r2SCAN run on Br6 Ti1 Zn1 (R-3) finished: electron effective mass m* = 1.35 m₀
PBEsol run on Ga10 La2 Ru1 (I4/mmm) finished: average volume per atom = 19 Å3/atom
SCAN+rVV10 run on Cs2 F6 N1 Na1 (Fm-3m), pressurized to 9 GPa finished: calculated bandgap energy = 3.3 eV
revTPSS run on As3 B4 In1 N2 (R3m) (remark: doubtful: it includes the strain energy of another functional's geometry) finished: formation energy = 0.2 eV atom⁻¹
PBEsol+D3(BJ) run on Al2 Ga1 Sb3 (P3m1), ordering with P3m1 symmetry, 33% of pairs unlike (remark: doubtful: it includes the strain energy of another functional's geometry) finished: total-energy difference E − E(ordered P63mc) = -0.239 meV atom⁻¹
BEEF-vdW run on B7 N5 P2 (R3m), +1.5% biaxial strain parallel to (11-20), zero out-of-plane strain finished: average DOS within approximately ±0.4 eV of the Fermi level = 0.050 states/eV per atom
MACE-MPA-0 (machine-learned potential) run on Sr3NiNb2O9 (strontium nickel niobate) (P-3m1) finished: average volume per atom = 13 Å3/atom
CHGNet 0.3.0 (machine-learned potential) run on CoWF6 (R-3) finished: Voigt–Reuss–Hill shear modulus = 11.54 GPa, E_VRH = 30.81 GPa, elastic tensor component C11 = 45.69 GPa, elastic tensor component C12 = 11.98 GPa, elastic tensor component C13 = 32.82 GPa, elastic tensor component C33 = 59.14 GPa
TM run on PbO2 (Fm-3m) finished: average DOS within approximately ±0.2 eV of the Fermi level = 0.299 states/eV per atom, average band velocity magnitude at EF = 2.038 10⁵ m/s
HSE06 run on In2AlGaSe6 (P1), +2.25% uniaxial strain along [001] finished: average volume per atom = 28 Å3/atom
r2SCAN run on As1 H4 O8 P1 Tl2 (C2), at the lattice parameters of Cs2H4AsPO8 (remark: doubtful) finished: hole effective mass mh* harmonically averaged over directions = 3.428 m₀
EAM (force field) run on Fe7 Ni5 (Pmm2) finished: lowest zone-center optical phonon frequency (negative if imaginary) = 73.07 cm^-1
evGW0@r²SCAN run on Al3 Ga1 P7 Y3 (R3m) finished: calculated minimum direct band gap = 2.058 eV
PBEsol run on Al4SnSiS2 (I-4) finished: formation energy = -0.3 eV atom⁻¹
r2SCAN run on Ag1 Ni3 (Pmm2) finished: formation energy = 0.3 eV atom⁻¹
r2SCAN run on LiNbO3-type zinc metagermanate (R3c), biaxially strained by -1.6% in the (11-20) plane finished: εzz (z normal to the (11-20) plane) = 1.149 %